Computed values

asymmetric 38.8° grain boundary (-8 -11 10)/(16 -5 -2) (Σ95) in fcc Cu by LAK + Landauer transport (remark: the same calculation in r2SCAN missed its lab check) → specific resistance 0.210 fΩ m², R̄ (incident from (-8 -11 10) grain) 18.3 %, R̄ (incident from (16 -5 -2) grain) 20.1 %, Landauer conductance per unit area 0.9117 ×10¹⁵ S/m²
wz-GaN with a cation-site Sc concentration of 20.8%, stress-free, one quasi-random Ga38Sc10N48 cell, lowest unconstrained path found for polarization reversal in 48 formula units by r²SCAN (remark: not checked against measurements) → switching barrier E$_{b}$ 92.6 meV per formula unit
InAl7N8 in Cm, Mn on Al's site, an ordered alloy, on the 4b site with 4 N neighbours at a mean 1.90 Å by HSE06 (remark: less sure for a partly filled d or f shell; the host's gap may be too narrow; this method missed its lab check) → charge-state transition level (+/2+) referenced to the VBM 0.44 eV, charge-state transition level (+/2+) under the CBM 4.11 eV, charge-state transition level (0/+) referenced to the VBM 1.06 eV, charge-state transition level (0/+) under the CBM 3.49 eV, charge-state transition level (-/0) referenced to the VBM 2.20 eV, charge-state transition level (-/0) under the CBM 2.35 eV
amorphous Ta$_{2}$O$_{5}$ with 4.7×10¹⁴ OH/cm², reaction Ru(tmm)(CO)3 → Ru(tmm)(CO)2* + CO (Ru(tmm)(CO)3 = tricarbonyl(trimethylenemethane)ruthenium) at a full inhibitor layer of trimethoxy(propyl)silane (bound by Si(nPr)(OMe)3 + H* → SiC5H13O2* + CH4O; 1.6 per nm²), 1.27 nm² cell, gas at 10 Pa by transition-state theory on ωB97M-V//r²SCAN+rVV10 (remark: not checked against measurements; an unconfirmed saddle; one patch of a glass that a learned potential made; the slab has a lower form; with estimated vibrations) → Arrhenius E$_{a}$ of the reaction from the adsorbed state at 250 °C 1.60 eV, log10(k/s⁻¹) from the adsorbed state at 250 °C -2.7, decadic logarithm of the reverse reaction rate constant, k in s⁻¹, at 250 °C 6.0, log10 of the reaction probability at 250 °C -14.4
amorphous Al$_{2}$O$_{3}$ with 7.2×10¹⁴ OH/cm², reaction O-H* + Ru(C6H6)(chd) → O-Ru(chd)(C6H6·H)* (Ru(C6H6)(chd) = (benzene)(1,3-cyclohexadiene)ruthenium), 1.11 nm² cell by r²SCAN+rVV10 (remark: this method missed its lab check on barriers; a lower path may exist; one patch of a glass that a learned potential made; the slab has a lower form) → ΔE‡ relative to the separated reactants 0.99 eV
gaseous TaHCl3, name: trichlorohydridotantalum by PBE0-D3(BJ)//ωB97X-D3(BJ) (remark: not checked against measurements) → VIE 7.75 eV, ionization energy (adiabatic) 7.35 eV, vertical electron affinity (VEA) 1.40 eV, EA_ad 1.63 eV, negative-ion vertical detachment energy 2.04 eV
oxygen atom at a regular site near the amorphous HfO$_{2}$/amorphous InGaZnO$_{4}$ interface, 2.8 Å into the amorphous InGaZnO4 from interface 2, total charge +1, reaction: O-H → H on another O, sought towards the channel's middle by r²SCAN (remark: one path at one site in one model; not checked against measurements) → E$_{a}$ (forward) 0.54 eV, reverse barrier 0.18 eV, reaction energy (negative = exothermic) 0.36 eV
C11b WSi$_{2}$ with W substituted on Si sites at the (114)[1-10] symmetric tilt grain boundary, one antisite atom per 0.82 nm² by PBEsol (remark: not checked against measurements; the fracture surfaces are metastable) → Rice-Wang embrittlement energy per antisite atom, negative if embrittling, antisite atom left where cleavage leaves it 0.69 eV